First-principles data

one Mo atom on free-standing monolayer 1H-MoS2 with a 21.8° tilt boundary of pentagons and heptagons, with S-S bonds, where it lands by r²SCAN+rVV10 (remark: the spin state depends on the k-mesh) => Hirshfeld magnetic moment of Mo 0.00 μB, total magnetic moment 2 μB